{"compound": "gaseous Cu(Me-amd)2⁺", "system": "triplet, cation of: bis(N,N'-dimethylacetamidinato)copper", "method": "B2GP-PLYP-D3(BJ)//ωB97X-D3(BJ)", "remark": "the singlet is spin-contaminated, so the true gap is probably about twice this; a ground state's spin is unsure", "relative electronic energy of the singlet (triplet = 0) [eV]": 0.10}
{"compound": "gaseous CoCp(CO)(NMe3)", "system": "name: carbonyl(cyclopentadienyl)(trimethylamine)cobalt", "method": "r2SCAN-D4//ωB97X-D3(BJ)", "remark": "a ground state's spin is unsure", "relative electronic energy of the singlet (triplet = 0) [eV]": -0.15}